Calculated properties

formula  system  method  remark  ΔE$_{TS}$ relative to the clean surface (gas-phase reference for both) [eV]
the reaction Ru(cymene)(chd)* → Ru(chd)* + cymene* on Ru(0001) precovered with 5.0 O per nm²  1.59 nm² cell, chd: 1,3-cyclohexadiene, cymene: p-cymene  r²SCAN+rVV10//rev-vdW-DF2  the same calculation in rev-vdW-DF2 missed its lab check on clean surfaces' barriers; the clean surface's value is doubtful; DFT didn't follow the whole path  0.21
the reaction Ir(hfac)(CO)2* → Ir(CF3C(O)CC(CF3)O)(CO)2* + H* on Ir(211) precovered with 7.7 O per nm²  1.82 nm² cell, hfac: hexafluoroacetylacetonate  rev-vdW-DF2  this method missed its lab check on clean surfaces' barriers; the barrier may be far too high, as the path may not begin at the reactant's lowest pose; it binds differently on the clean surface  3.97
reaction Mo(CH2CHCH2)Cp(CO)2* + O* → Mo(CH2CHCH)Cp(CO)2* + OH* on Mo(110) precovered with 9.1 O per nm²  supercell area of 1.75 nm²  RPBE//rev-vdW-DF2  the layer rearranges into a higher form than its reference, and a lower one may exist; the clean surface's cell may differ in width; it binds differently on the clean surface  2.84
HCOOH* → HCOO* + H* on Rh(111) precovered with 3.0 PF$_{3}$/nm²  supercell area of 1.01 nm²  optB88-vdW//rev-vdW-DF2  the same calculation in rev-vdW-DF2 missed its lab check on clean surfaces' barriers; the clean surface's value is doubtful  -0.06